Computed values

Formula; Symmetry; Theory; Orbital-resolved DOS at EF for Ca 3d (eV⁻¹ per Ca atom); Orbital-resolved DOS at EF for Pt 5d (eV⁻¹ per Pt atom); Orbital-resolved DOS at EF for O 2p (eV⁻¹ per O atom)
lithium calcium platinum oxide (LiCa3PtO6); R-3c, No. 167; r2SCAN meta-GGA; 0.040; 1.44; 0.41